| Compound | Space group | System | Functional | Remark | Result |
|---|---|---|---|---|---|
| 2H-molybdenum ditelluride | P6₃/mmc | Pt incorporated on the Mo sublattice | HSE | a charge may not be stable | zero-phonon transition energy for hole capture by the q = -1 defect 0.82 eV; lattice reorganization energy λ (h⁺ capture, initial q = -1) 0.18 eV; mean energy of the phonons coupled to hole capture by a centre of charge -1 12 meV; lower bound on the electron–phonon coupling strength (Huang–Rhys S) for hole capture at defect charge -1 15.1; classical energy barrier for hole capture by multiphonon emission at charge -1 0.55 eV; luminescence band maximum for radiative capture of a hole by the defect with charge -1 0.63 eV |
| TS2 for Si–Ge bond cleavage in Si(GeH₃)(OH)₂-GeH₃ (SiGe cluster model) by aqueous OH⁻ | - | 1 further explicit water, etchant at 1 mol/L, associative path; at this point: Si-Ge breaks | ωB97M-V/SMD//B3LYP-D4 | - | bond order (Wiberg) of the Si–Ge linkage to the departing fragment 0.40; IAO net charge q(Si) of the central atom 1.44 e; IAO charge on the leaving Ge -0.24 e |